Calculated properties

We ran r2SCAN meta-GGA on a MoZrSc2O8(100) slab (Cmmm, no. 65) (terminated by O over O) and found that its filled surface states above valence top is 0.18 eV and its tensile surface stress averaged over directions is 0.5 N/m.